First-principles data

Formula  Case  Method  Remark  Result
decomposition of chemisorbed or physisorbed AlH(CH3) to surface-bound Al(CH3) and H on Al/Sc-terminated Al3Sc(111)  -  optB88-vdW//rev-vdW-DF2  this method puts whole depositions too far uphill  reaction energy for separately adsorbed reactants and products -0.02 eV
CH2C(ads) → CHC(ads) + H(ads) on the Mo(110) surface  -  optB88-vdW//rev-vdW-DF2  not checked against measurements  reaction energy for separately adsorbed reactants and products -0.90 eV
pristine Cu(111)  reaction Ru(EtCp)(NC4H4) → Ru(NC4H4)* + EtCp* (Ru(EtCp)(NC4H4) = (ethylcyclopentadienyl)(pyrrolyl)ruthenium), 0.88 nm² supercell  RPBE//r2SCAN+rVV10  not checked against measurements  ΔEr for forming the adsorbed products from the non-interacting reactants 2.35 eV
amorphous SiO2 with a methylated surface, used as a model of SiOCH, having 2.8 Si-CH3 and 1.4 OH per square nanometer  reaction [C7H5O2]* + Ru(tmm)(CO)3 → [C7H5O2]Ru(tmm)(CO)2* + CO (Ru(tmm)(CO)3 = tricarbonyl(trimethylenemethane)ruthenium) at a full inhibitor layer of benzoic acid (bound by PhCOOH + OH* → C7H5O2* + H2O; 0.7 per nm²), 1.45 nm² supercell  r2SCAN+rVV10  not checked against measurements; one patch of a glass that a learned potential made; the slab may have a lower form  ΔEr for forming the adsorbed products from the non-interacting reactants 1.07 eV; reaction energy from the separated reactants to the separated products 1.08 eV
the reaction CH2NC(CH3)NC* + O* → CHNC(CH3)NC* + OH* on Ru(0001)  -  RPBE//rev-vdW-DF2  not checked against measurements  reaction energy for separately adsorbed reactants and products 0.42 eV
elementary step Mo(NH3)Br4* → Mo(NH3)Br3* + Br* on β-Mo2N(001) (Mo/N termination)  -  r2SCAN+rVV10//rev-vdW-DF2  this method puts whole depositions too far uphill; may include the slab's own magnetism  reaction energy for separately adsorbed reactants and products -0.07 eV
otherwise clean 1 ML Ge/Si(001)-(2×1)  reaction BCl* → B* + Cl* (decomposition of an adsorbed fragment; the group's Cl moves to a surface Ge atom that is three or more bonds from its site) bridging neighbouring atoms of two dimers in one row (Ge and Ge), 2.36 nm² surface cell  HSE06-D3(BJ)//r2SCAN+rVV10  not checked against measurements; the surface rearranged as it relaxed  ΔrE 1.06 eV; reaction energy into the product at the optimal site identified 0.80 eV
a-Ta2O5 with an OH site density of 4.7 sites/nm²  reaction [C2H5O]* + Hf(NMe2)4 → NMe2* + [C2H5O]Hf(NMe2)3 (Hf(NMe2)4 = tetrakis(dimethylamido)hafnium) at a full inhibitor layer of ethanol (bound by EtOH + OH* → C2H5O* + H2O; 4.7 per nm²), 1.27 nm² supercell  optB88-vdW//r2SCAN+rVV10  not checked against measurements; one patch of a glass that a learned potential made; the slab has a lower form  reaction energy from the separated reactants to the separated products -0.22 eV